{"compound": "Si: the Si(001) surface with 1 Br, 1 Cl, 1 Si and 1 H added, structure d3ad27", "method": "PBEsol", "energy from the start [eV]": -0.72}
{"compound": "HfO2: polar orthorhombic HfO2 with 1 N and 3 H added, and 1 O removed, in charge state −1, structure 1bbda4", "method": "PBEsol", "energy from the start [eV]": -0.35}
{"compound": "Ge: germanium with 1 B, 1 C and 1 H added, and 2 Ge removed, structure 87a37b", "method": "r2SCAN meta-GGA", "energy from the start [eV]": -0.47}
{"compound": "AlN: AlN with 1 C and 3 O added, and 1 Al and 2 N removed, in charge state −1, structure 5c9ffa", "method": "PBEsol", "energy from the start [eV]": -7.35}
{"compound": "SiC: 4H-SiC with 1 C and 2 N added, structure 39c874", "method": "PBEsol", "energy from the start [eV]": -2.04}
{"compound": "In2O3: In2O3 with 1 Al, 1 N and 2 H added, and 1 In removed, in charge state −1, structure df05c9", "method": "PBEsol", "energy from the start [eV]": -4.13}
{"compound": "SiO2: α-quartz with 1 F and 2 H added, in charge state −1, structure d65a73", "method": "PBEsol", "energy from the start [eV]": -0.98}
{"compound": "GaN: GaN with 1 In, 2 N and 1 Si added, and 2 Ga removed, in charge state +1, structure 27d2c5", "method": "PBEsol", "energy from the start [eV]": -2.47}
{"compound": "Al2O3: α-Al2O3 with 1 O and 1 H added, in charge state −1, structure c92a01", "method": "r2SCAN meta-GGA", "energy from the start [eV]": -1.49}
{"compound": "InP: InP with 1 Si and 2 H added, and 2 In removed, structure 3bca13", "method": "PBEsol", "energy from the start [eV]": -0.26}